First-principles data

Task: estimate the LAK on r2SCAN geometries result for an In atom (bonded to 5 O; 2.07 Å from the defect) at an O vacancy (charge +2; the missing O was bonded to 3 In and 1 Zn; nearest metals In at 2.1 Å, In at 2.2 Å, Zn at 2.3 Å, In at 2.7 Å and Zn at 3.2 Å) in amorphous In-Zn-O with In:Zn = 2:1 (remark: such values missed their lab check, which had only other elements; a learned potential made the glass; includes a lasting rearrangement of the glass; the sign means little, as η is near 1).
Answer: quadrupole coupling C_Q of ¹¹⁵In -320 MHz

Q: What does r²SCAN give for an In atom (bonded to 5 O; 2.78 Å from the defect) at interstitial H (charge -1; as a hydroxyl; nearest metals Zn at 2.2 Å, Ga at 2.5 Å, Ga at 2.7 Å, In at 2.8 Å and Ga at 3.0 Å) in amorphous 1:3:2 indium-gallium-zinc oxide (remark: not checked against measurements; a learned potential made the glass; it may ionize in a larger cell; metals trap two of the electrons, and in HSE06 such forms are almost never as stable as charge +1; includes a lasting rearrangement of the glass; without the cell's charged background, about 0.2 eV higher per unit of positive charge; with the core hole its sign may differ)?
A: The initial-state In 1s binding-energy shift (relative to its element's mean in the defect-free film) is -0.11 eV and the initial-state In 1s binding-energy shift (relative to the same atom without the defect) is 0.33 eV.

Q: What does HSE06 on r2SCAN+rVV10 geometries give for boron-doped wurtzite Al<sub>0.67</sub>Sc<sub>0.33</sub>N (8.33% of cation sites) ((0001) layer biaxially strained by +3%, one Al<sub>28</sub>Sc<sub>16</sub>B<sub>4</sub>N<sub>48</sub> quasirandom cell, no configurational averaging) (remark: this method missed its lab check)?
A: The theoretical band gap (counting any defect levels) is 3.31 eV.

Q: What does ωB97M-V/C-PCM//B3LYP-D4 give for the aqueous cleavage of the Si-N bond of Si(OH)2-NH in the ring Si(OH)2NH(SiH2NH)3 (a cluster model of silicon nitride) by HF with H3O⁺ (extra explicit H2O: 3, etchant: 1 mol/L, preassociated, mechanism: associative) (remark: this method missed its lab check; ωB97M-V's Si-N barriers are far below those from measured etch rates)?
A: The Gibbs energy barrier at 25 °C (largest rise from the reactants or any minimum reached first) is 24.8 kJ/mol and the log10 of the Eyring rate per bond in s⁻¹ (25 °C, 1 mol/L of preassociated etchant) is 8.4.